Simulation summary

According to DFT-r2SCAN, tetragonal TbRu2Al2B in P4/mmm (remark: 4f moments left out) has a net magnetization of 0.00 μB per atom.